Computed values

crystal & case & functional & remark & d$_{min}$(Mo_ads-N_surf) [Å] \\
\hline
Mo(C$_6$H$_6$)$_2$ precursor or reactant on an unpassivated β-Mo$_2$N(001) surface & coverage 0.69 per nm², intact & vdW-DF2 & partly dissociated, with a bond stretched by over 18%; the surface is metastable, as it has a lower form & 2.08 \\